Computed values

At the HSE level, CdHgZn3Te5 [R3m] shows a calculated widest DOS gap near the Fermi level EF of 1.173 eV and a calculated highest occupied to lowest unoccupied eigenvalue gap of 1.173 eV.
At the MACE-MPA-0 (machine-learned potential) level, CoRuSc₄ [No. 97] shows a ΔHf of -0.33 eV per atom.
At the r²SCAN level, the (100) surface of RuPS [P21/c] (16.0 Å film) shows a surface energy per unit area of 1.29 J/m2.
At the r²SCAN level, HfN [P63/mmc] shows a density of states within about 0.4 eV of the Fermi energy of 0.235 states/eV per atom.